MgMnTi2O6 (R3) / r2SCAN / magnetic moment: 0.00 μB/atom
Cu6Al5 (Cm) / r2SCAN / magnetic moment: 0.00 μB/atom
BaAgTeF (P4/nmm) / r2SCAN / magnetic moment: 0.00 μB/atom
NpPuB4 (P6/mmm) / r2SCAN / magnetic moment: 0.80 μB/atom
Na₇O₂Cl₃ (I4/mmm, #139) / r2SCAN / magnetic moment: 0.00 μB/atom
BaZn₄GeAs₂ (P4/mmm, #123) / r2SCAN / magnetic moment: 0.00 μB/atom
Ag2HgGeSe3S (Cm) / r²SCAN+rVV10 / magnetic moment: 0.00 μB/atom
silver cadmium aluminum telluride AgCdAlTe₃ (Cm, #8) / r²SCAN+rVV10 / magnetic moment: 0.00 μB/atom
LuCoGa5 (P4/mmm) / r2SCAN / magnetic moment: 0.00 μB/atom
Mg(BF₄)F (C2/c, #15) / r2SCAN / magnetic moment: 0.00 μB/atom
Zr4TiN5 (I4/m) / r2SCAN / magnetic moment: 0.00 μB/atom
Fe-Co-Ga compound Fe₅CoGa₂ (P4̄m2, #115) / r2SCAN / magnetic moment: 1.77 μB/atom
Cu2ZnCl4 (I-42m) / r2SCAN / magnetic moment: 0.00 μB/atom
Ti-Pt compound TiPt₈ (I4/mmm, #139) / r2SCAN / magnetic moment: 0.00 μB/atom
BaNi12B6 (R-3m) / r2SCAN / magnetic moment: 0.00 μB/atom
yttrium cobalt germanide YCoGe₂ (Cmcm, #63) / r2SCAN / magnetic moment: 0.00 μB/atom
titanium vanadium carbide Ti₂V₂C₃ (C2/m, #12) / r2SCAN / magnetic moment: 0.00 μB/atom
BaYFe2O5 (Pmma) / r²SCAN+U / magnetic moment: 0.00 μB/atom
La-Pd-Zn-Al compound LaPd₂ZnAl (P4/nmm, #129) / r2SCAN / magnetic moment: 0.00 μB/atom
LaCo₃GeC (P6/mmm, #191) / r2SCAN / magnetic moment: 0.00 μB/atom
YScS2 (R-3m) / r2SCAN / magnetic moment: 0.00 μB/atom
anti-Ruddlesden–Popper Ca₄As₂O / r²SCANh / magnetic moment: 0.00 μB/atom
calcium vanadium oxide Ca₃VO₆ (R3̄, #148) / r2SCAN / magnetic moment: 0.10 μB/atom
YNi2Ga (P63/mmc) / r2SCAN / magnetic moment: 0.00 μB/atom